HISS gives the (110) face of monoclinic strontium tin oxide Sr2Sn3O8 in #12 (16.7-Å-thick slab) a calculated smallest direct gap of 4.524 eV.
BEEF-vdW gives the point defect Fe(Ni) in cubic nickel zinc germanide Ni2Zn3Ge in #227 (1/8 substitution) (remark: doubtful) a net spin moment of the cell of 2.169 μB.
HSE03 gives the (0001) face of hexagonal iron arsenide Fe3As in #194 (8.4-Å-thick slab) a net moment of 2.31 μB per atom.
MACE-MPA-0 (machine-learned potential) gives ZrTiPd in I4mm a volume of 18.3 Å³ per atom.
PET-OMAD-S (machine-learned potential) gives cubic Pd4Ru4Sb3As in #215 a volume of 17.5 Å³ per atom.
DFT (PBEsol) gives Fe3IrAl4 in P4/mmm a lattice constant a of 4.086 Å, a lattice constant c of 5.762 Å, a density of 8.073 g/cm³, a mean distance to the nearest neighbour of 2.484 Å and a mean distance from Ir to its 8 nearest neighbours of 2.532 Å.
MS0 predicts that the (100) face of tetragonal francium thallium bromide Fr4TlBr5 in #79 (11.3-Å-thick slab) has an electron affinity of 1.14 eV.
EAM (force field) predicts that the (11-20) face of trigonal intermetallic AgCu4Al3 in #156 (5.5-Å-thick slab) has a surface energy of 1.33 J/m².